DFT results

r2SCAN meta-GGA predicts that HfPt2Se4Te2 (P-3m1) (remark: doubtful: it includes the strain energy of another functional's geometry) has a formation energy per atom of -0.8 eV atom⁻¹. PET-MAD-S 1.6+D3(BJ) (machine-learned potential) predicts that Cs2H2FBr3 (Fmm2) has a formation energy per atom of -1.6 eV atom⁻¹. WC predicts that Pt5InP (P4/mmm) (remark: doubtful: it includes the strain energy of another functional's geometry) has a formation energy per atom of -0.5 eV atom⁻¹. r2SCAN meta-GGA gives Be2Zn3Se3TeS (Cm) a formation energy per atom of -0.8 eV atom⁻¹. PET-MAD-S 1.6 (machine-learned potential) predicts that Ti3TaSn2 (P-3m1) has a formation energy per atom of -0.3 eV atom⁻¹. DFT (PBEsol) gives CsOsF6 (R-3m) a formation energy per atom of -2.2 eV atom⁻¹. RPA@r²SCAN predicts that CdB2GeO6 (R-3) has a formation energy per atom of -2.2 eV atom⁻¹. r²SCAN+rVV10 predicts that PbGe9 (I-4m2) has a formation energy per atom of 0.1 eV atom⁻¹. r2SCAN meta-GGA gives Zn3V2O8 (Cmce) a formation energy per atom of -2.2 eV atom⁻¹. r2SCAN meta-GGA predicts that Ta2ZrWC3 (R3m) has a formation energy per atom of -0.6 eV atom⁻¹. optB88-vdW predicts that Rh2PdSb (I4/mmm) (remark: doubtful: it includes the strain energy of another functional's geometry) has a formation energy per atom of -0.1 eV atom⁻¹. DFT (PBEsol) gives Sr2Au2CoO2S2 (I4/mmm) a formation energy per atom of -1.2 eV atom⁻¹. MACE-MPA-0 (machine-learned potential) predicts that KSc2NbO6 (C2/m) has a formation energy per atom of -3.0 eV atom⁻¹. HSE06 hybrid DFT gives Zr2CuAs4 (P-4m2) a formation energy per atom of -0.8 eV atom⁻¹. DFT (PBEsol) predicts that Ta4Pt3 (P6/mmm) has a formation energy per atom of -0.5 eV atom⁻¹. r²SCAN-L predicts that Sc2NiSb (Amm2) has a formation energy per atom of -0.7 eV atom⁻¹. MACE-MPA-0 (machine-learned potential) gives TiVSi (P4/nmm) a formation energy per atom of -0.7 eV atom⁻¹. DFT (PBEsol) predicts that LiAuGe2 (P-6m2) has a formation energy per atom of 0.5 eV atom⁻¹. DFT (PBEsol) gives PtNiGe2 (Pmc21) a formation energy per atom of -0.4 eV atom⁻¹. rSCAN predicts that SrZrO2Te (P4mm) has a formation energy per atom of -2.9 eV atom⁻¹. AM05 predicts that In2Au3Sb5 (R3m) (remark: doubtful: it includes the strain energy of another functional's geometry) has a formation energy per atom of 0.1 eV atom⁻¹. DFT-LDA predicts that Cu3Al (P63/mmc) (remark: doubtful: it includes the strain energy of another functional's geometry) has a formation energy per atom of -0.2 eV atom⁻¹. In the lab, Cu3Al (phase not stated) shows a formation enthalpy of -16.8 kcal/mol (298 K). DFT (PBEsol) gives infinite-layer SrCuO2 a formation energy per atom of -1.8 eV atom⁻¹. HSE06+D3(BJ) predicts that Ba2GaAl (R3m) has a formation energy per atom of -0.3 eV atom⁻¹.